Calculated properties

| crystal | symmetry | theory | density of states within about 0.2 eV of the Fermi level [states/eV per atom] |
|---|---|---|---|
| Cu3Au-type PtCu₃ | - | revTPSS | 0.456 |
| TiPtSSe3 | P3m1 | PBE+D3(BJ) | 0.311 |